Simulation summary

According to TASK on r²SCAN geometries, SrTiO3 in the cubic Pm-3m structure with 3.7% of the Ti atoms replaced by Mo (6.2×10²⁰ cm⁻³) (periodic array of neutral dopants, at the undoped r2SCAN lattice, site symmetry 4/mmm, no spin-orbit coupling) (remark: not checked against measurements; another form is close in energy, and other methods may prefer it) has a calculated band center of the lowest spin-majority impurity band in the band gap, measured from the valence band maximum of 2.26 eV, a calculated bottom of the lowest majority-spin impurity band in the gap, above the valence band edge of 2.10 eV, a calculated lowest majority-spin in-gap IB top above the VBM of 2.35 eV, an occupation of the lowest in-gap majority-spin impurity band of 97 %, a molybdenum share of the lowest majority-spin impurity-derived band in the band gap of 57 % and a Mo neighbor projection of the lowest majority-spin in-gap impurity band of 15 %. According to r2SCAN, crystalline InAlP2 (P-4m2) with 6.8×10²⁰ cm⁻³ of C impurities at 6.25% Al-site occupancy (ordered alloy, neutral dopant supercell, cell not relaxed after doping (undoped r2SCAN lattice), m site, no spin-orbit) (remark: not checked against measurements; another form is close in energy, and other methods may prefer it) has a calculated band center of the lowest spin-majority impurity band in the band gap, measured from the valence band maximum of 0.33 eV, a calculated bottom of the lowest majority-spin impurity band in the gap, above the valence band edge of 0.21 eV, a calculated lowest majority-spin in-gap IB top above the VBM of 0.42 eV, an occupation of the lowest in-gap majority-spin impurity band of 100 %, a carbon share of the lowest majority-spin impurity-derived band in the band gap of 29 % and a C neighbor projection of the lowest majority-spin in-gap impurity band of 25 %. According to HSE06 on r²SCAN geometries, Mn-doped 4H-SiC (P6₃mc, 1.56% of Si sites substituted, 7.6×10²⁰ cm⁻³) (neutral dopant in a periodic supercell, quasi-cubic site with 4 C neighbors, undoped r2SCAN lattice parameters, 3m site symmetry, without SOC) (remark: not checked against measurements; another form is close in energy, and other methods may prefer it) has a calculated band center of the lowest spin-majority impurity band in the band gap, measured from the valence band maximum of 1.36 eV, a calculated bottom of the lowest majority-spin impurity band in the gap, above the valence band edge of 1.16 eV, a calculated lowest majority-spin in-gap IB top above the VBM of 1.52 eV, an occupation of the lowest in-gap majority-spin impurity band of 50 %, a manganese share of the lowest majority-spin impurity-derived band in the band gap of 38 % and a Mn neighbor projection of the lowest majority-spin in-gap impurity band of 31 %.